DFT results

Compound & Case & Method & Remark & Result \\
\hline
organosilicate glass (SiCOH) with one methyl group to each Si (modelled as Si22C22O33H66) & one Ar atom, at one cell's lowest site, centred 2.24 Å from the nearest atom of the undisturbed glass, closest contact Ar to H 2.85 Å & r2SCAN+rVV10 & not checked against measurements; the glass is a bond-switching model & energy of solution from the gas phase (negative if energetically favourable) -0.18 eV; ZPE correction to the solution energy 0.01 eV \\
amorphous indium gallium oxide with an atomic In:Ga ratio of 1:2 & O atom (bonded to 1 In and 2 Ga; 3.94 Å from the defect) at an O vacancy holding one H (charge -1; as H on metal; the missing O was bonded to 1 In and 3 Ga; nearest metals In at 2.0 Å, Ga at 2.1 Å, Ga at 2.2 Å, Ga at 2.4 Å and Ga at 3.2 Å) & r2SCAN & such values missed their lab check; a learned potential made the glass; metals trap two of the electrons, and in HSE06 such forms are almost never as stable as charge +1 & ¹⁷O NMR quadrupolar coupling parameter C_Q 3.19 MHz; η (EFG) 0.51 \\
stack of HfO2/nitrided SiO2 on Si(001) & interface 4, the lower (001) face of Si against SiO2 & TASK & one small model of the interface; the same calculation in HSE06 missed its lab check & valence band edge of Si relative to that of amorphous SiO2 3.73 eV; conduction band edge offset between Si and amorphous SiO2 (positive when the Si edge is lower) 3.77 eV \\
gaseous IrF2(OH) & name: difluoro(hydroxo)iridium & PBE0-D3(BJ)//ωB97X-D3(BJ) & not checked against measurements & vertical IP 10.36 eV; adiabatic ionization energy 9.76 eV; vertical electron affinity (VEA) 2.06 eV; adiabatic electron affinity (AEA) 2.44 eV; first VDE of the corresponding monoanion 2.90 eV \\